1. BaNi2P2 (space group No. 139), under an applied pressure of 4.5 GPa: PBEsol+DMFT maximum PM-phase persistent d-shell moment 0.061 μB, maximum equal-time d-shell moment 1.006 μB, quasiparticle mass renormalization 1.171
2. B2 MnPd (space group Pm-3m), +1% biaxial strain in the (110) plane: PBEsol+DMFT (remark: not the ground state) maximum PM-phase persistent d-shell moment 3.987 μB, maximum equal-time d-shell moment 4.062 μB
3. TiMoN (space group No. 123): PBEsol+DMFT maximum PM-phase persistent d-shell moment 0.194 μB, maximum equal-time d-shell moment 1.786 μB, quasiparticle mass renormalization 1.177
4. ScRuCoP2 (space group No. 119): PBEsol+DMFT maximum PM-phase persistent d-shell moment 0.105 μB, maximum equal-time d-shell moment 1.416 μB, quasiparticle mass renormalization 1.148
5. TiSnSe4 (space group P-3m1): PBEsol+DMFT maximum PM-phase persistent d-shell moment 0.023 μB, maximum equal-time d-shell moment 1.444 μB
6. LaNi2P2 (space group No. 139), ε_biax = -1% in the (001) plane: PBEsol+DMFT maximum PM-phase persistent d-shell moment 0.048 μB, maximum equal-time d-shell moment 0.994 μB, quasiparticle mass renormalization 1.158
7. HfRhNiCu (space group No. 47): PBEsol+DMFT maximum PM-phase persistent d-shell moment 0.024 μB, maximum equal-time d-shell moment 1.169 μB, quasiparticle mass renormalization 1.087
8. HfTiSi4 (space group No. 12): PBEsol+DMFT maximum PM-phase persistent d-shell moment 0.103 μB, maximum equal-time d-shell moment 1.629 μB, quasiparticle mass renormalization 1.059
9. RhSn2 (space group No. 140), ε_biax = +2% in the (001) plane, all other strains zero: PBEsol+DMFT maximum PM-phase persistent d-shell moment 0.042 μB, maximum equal-time d-shell moment 1.167 μB, quasiparticle mass renormalization 1.068
10. CoIn2SnBi (space group No. 156): PBEsol+DMFT maximum PM-phase persistent d-shell moment 0.248 μB, maximum equal-time d-shell moment 1.385 μB, quasiparticle mass renormalization 1.302
11. NbRuPdCu (space group Pmmm), on the lattice of NbRuNiCu: PBEsol+DMFT maximum PM-phase persistent d-shell moment 0.085 μB, maximum equal-time d-shell moment 1.714 μB, quasiparticle mass renormalization 1.089
12. W2MoGeC4 (space group P3m1), -1% biaxial strain in the (11-20) plane: PBEsol+DMFT maximum PM-phase persistent d-shell moment 0.198 μB, maximum equal-time d-shell moment 1.761 μB, quasiparticle mass renormalization 1.073